DFT results

With r2SCAN, we obtain for ScPt2Si2 (I4/mmm) a N(E) within ~0.2 eV of E_F of 0.574 states/eV per atom. Calculations on AgSr2 (Pnnm, orthorhombic) (at 1 GPa) with LDA (VWN) yield a N(E) within ~0.2 eV of E_F of 0.677 states/eV per atom. Calculations on Ga2Cu4Y (I4/mmm, tetragonal) with PBEsol yield a N(E) within ~0.2 eV of E_F of 0.338 states/eV per atom, an isotropic shear modulus μ (Hill approximation) of 49.99 GPa, a polycrystalline Young's modulus (Hill) of 131.8 GPa, a C11 of 209.0 GPa, a C12 of 92.16 GPa and a C13 of 62.49 GPa. Calculations on Ti3Zn2Al (P4/mmm) with LAK yield a N(E) within ~0.2 eV of E_F of 0.957 states/eV per atom. With LAK, we obtain for AgIrCa (Imma, orthorhombic) a N(E) within ~0.2 eV of E_F of 0.772 states/eV per atom. With r2SCAN, we obtain for Sn2Mg2Sr (I4/mmm, tetragonal) a N(E) within ~0.2 eV of E_F of 0.401 states/eV per atom, an isotropic shear modulus μ (Hill approximation) of 5.66 GPa, a polycrystalline Young's modulus (Hill) of 16.15 GPa, a C11 of 42.87 GPa, a C12 of 36.15 GPa and a C13 of 30.40 GPa. Calculations on PdPt3Y2Si2 (P3m1, trigonal) with r2SCAN yield a N(E) within ~0.2 eV of E_F of 0.406 states/eV per atom. Calculations on CuIn2O4 (I4/mmm, tetragonal) with HSE06 yield a N(E) within ~0.2 eV of E_F of 0.152 states/eV per atom.